Sr2Pt3AgGe4 [C222], Si substitutional on Ge (Si_Ge) (site 3 of 3), 1-in-12 replacement
functional: r2SCAN
energy of substitution: -0.20 eV

NaTlS3 [Cm], Cl substitutional on S (Cl_S) (next to 2 S), 1-in-18 replacement
functional: HSE06
remark: doubtful: it includes the strain energy of another functional's geometry
energy of substitution: -0.25 eV

scheelite-type BaMoO4, Sn substitutional on Mo (Sn_Mo), 1-in-8 replacement
functional: r2SCAN
energy of substitution: 8.20 eV

CaZr3N4 [P6_3/mmc], Hf substitutional on Zr (Hf_Zr) (site 2 of 2), 1-in-18 replacement
functional: LDA
remark: doubtful: it includes the strain energy of another functional's geometry
energy of substitution: -0.15 eV

Au3Ag7Zn [P3], Cu substituting for Au, 1 in 9
functional: PET-OMAD-S (machine-learned potential)
energy of substitution: 0.36 eV

Cu3Au-type Pt3Sn, Au substitutional on Sn (Au_Sn), 1-in-8 replacement
functional: vdW-DF2
energy of substitution: 1.19 eV

Ba2CuSi2O7 [P-42_1m], Cl substitutional on O (Cl_O) (site 1 of 3), 1-in-28 replacement
functional: r2SCAN
energy of substitution: 4.05 eV

MgTi3C [Pm-3m], Pb substituting for Mg, 1 in 7
functional: MS0
remark: doubtful: it includes the strain energy of another functional's geometry
energy of substitution: -1.22 eV

SrCa2ZnN [Pmmm], C substituting for N, 1 in 6
functional: r2SCAN
energy of substitution: 3.35 eV

D019 Mg3Y, Al substitutional on Mg (Al_Mg), 1-in-18 replacement
functional: AM05
remark: doubtful: it includes the strain energy of another functional's geometry
energy of substitution: -0.44 eV

YCu2BiO2Se2 [P4mm], La substitutional on Y (La_Y), 1-in-4 replacement
functional: HSE06
remark: doubtful: it includes the strain energy of another functional's geometry
energy of substitution: -0.04 eV

Ti6Rh7Al16 [Fm-3m], Cd substitutional on Al (Cd_Al) (9-fold site), 1-in-16 replacement
functional: LAK
remark: doubtful: it includes the strain energy of another functional's geometry
energy of substitution: 2.47 eV

ilmenite-type MgGeO3 [R-3], W substituting for Ge, 1 in 8
functional: r2SCAN
remark: doubtful: the run may have ended in a false, metastable or unconverged electronic or spin state
energy of substitution: 1.28 eV

Cu2ZnGeTe4 [I-4], Nb substitutional on Cu (Nb_Cu) (site 2 of 2), 1-in-8 replacement
functional: LDA
remark: doubtful: it includes the strain energy of another functional's geometry
energy of substitution: 1.71 eV

InGa4Al3Sb8 [R3m], Cd substitutional on Ga (Cd_Ga) (site 4 of 4), 1-in-16 replacement
functional: PET-OMat-S (machine-learned potential)
energy of substitution: 0.48 eV

CoSn2 [I4/mcm], Ge substitutional on Co (Ge_Co), 1-in-8 replacement
functional: HSE06
remark: doubtful: it includes the strain energy of another functional's geometry
energy of substitution: 0.95 eV

CaPd4Al6 [P-6m2], Pt substitutional on Pd (Pt_Pd) (9-fold site), 1-in-12 replacement
functional: WC
remark: doubtful: it includes the strain energy of another functional's geometry
energy of substitution: -0.72 eV

ScGe2 [C2/c], Si substitutional on Ge (Si_Ge) (site 2 of 3), 1-in-32 replacement
functional: PET-MAD-S 1.6 (machine-learned potential)
energy of substitution: 0.08 eV

LaTaO4 [Cmc2_1], Hf substitutional on La (Hf_La), 1-in-4 replacement
functional: LDA
remark: doubtful: it includes the strain energy of another functional's geometry
energy of substitution: 1.23 eV

TiMoS2Te2 [P-6m2], Sc substitutional on Mo (Sc_Mo), 1-in-4 replacement
functional: rev-vdW-DF2
energy of substitution: -1.39 eV

Sn2S3Se [P3m1], Cl substitutional on S (Cl_S) (site 4 of 6), 1-in-18 replacement
functional: r2SCAN
remark: doubtful: it includes the strain energy of another functional's geometry
energy of substitution: -0.13 eV

Y4PtAl3 [Pmm2], Ir substitutional on Pt (Ir_Pt), 1-in-4 replacement
functional: r2SCAN
energy of substitution: 0.79 eV

wurtzite-stannite Cu2ZnGeS4 [Pmn21], I substituting for S (site 1 of 3), 1 in 16
functional: MACE-MPA-0 (machine-learned potential)
energy of substitution: 1.12 eV

RhCuAl2 [Fm-3m], Sn substituting for Al, 1 in 16
functional: LDA
remark: doubtful: it includes the strain energy of another functional's geometry
energy of substitution: 1.64 eV

ZrFeNi4 [F-43m], Cu substitutional on Ni (Cu_Ni), 1-in-16 replacement
functional: PBEsol
energy of substitution: 0.41 eV

Ti2C [R-3m], P substituting for C, 1 in 12
functional: optPBE-vdW
remark: doubtful: it includes the strain energy of another functional's geometry
energy of substitution: 0.74 eV

In2AsSb [Pm], Si substitutional on Sb (Si_Sb) (site 3 of 3), 1-in-6 replacement
functional: LDA
remark: doubtful: it includes the strain energy of another functional's geometry
energy of substitution: 1.03 eV

La2ScIr4Sb3 [C222], Ag substitutional on Ir (Ag_Ir) (site 1 of 3), 1-in-12 replacement
functional: SevenNet-0 (machine-learned potential)
energy of substitution: 0.66 eV

LaPt2Zn3 [P6/mmm], Ag substitutional on Zn (Ag_Zn), 1-in-18 replacement
functional: HSE06
remark: doubtful
energy of substitution: 0.57 eV

NiZrGeAs [P4/nmm], Co substitutional on Ni (Co_Ni), 1-in-8 replacement
functional: PBEsol
energy of substitution: 0.14 eV

RaHN [I4mm], O substitutional on N (O_N), 1-in-8 replacement
functional: HSE06
energy of substitution: -2.03 eV

cinnabar HgTe, Mg substitutional on Hg (Mg_Hg), 1-in-12 replacement
functional: rev-vdW-DF2
remark: doubtful: it includes the strain energy of another functional's geometry
energy of substitution: -1.15 eV